{"compound": "a-InGaZnO4 model prepared by cooling at 3 K/ps", "system": "Zn atom (neighbours O at 1.92, 1.93, 2.06 and 2.18 Å; nearest metal Zn at 2.86 Å; 2.28 Å from the defect) at an O vacancy (charge +2; the missing O was bonded to 1 In, 1 Ga and 2 Zn; nearest metals Zn at 2.1 Å, In at 2.2 Å, Zn at 2.3 Å, Ga at 2.6 Å and Ga at 3.6 Å)", "method": "r²SCAN", "remark": "such values missed their lab check; a learned potential made the glass; includes a lasting rearrangement of the glass; the sign means little, as η is near 1", "zinc-67 quadrupolar coupling C_Q [MHz]": -19.8, "EFG asymmetry parameter η": 0.91}